DFT results

1. otherwise clean GaAs(111)A 2×2 surface, reaction C2H5* + H* → C2H6(g) (recombinative desorption) at two bonded surface atoms (Ga-C2H5 and As-H), 1.66 nm² cell: transition-state theory on ωB97M-V//r2SCAN+rVV10 (remark: r2SCAN+rVV10 missed its lab check on barriers; a higher saddle may lie on the way) log₁₀ of the first-order rate constant for barrier crossing at 400 °C, in s⁻¹ 0.8, log₁₀ of the first-order rate constant for barrier crossing at 550 °C, in s⁻¹ 3.1, log₁₀ of the first-order rate constant for barrier crossing at 700 °C, in s⁻¹ 4.6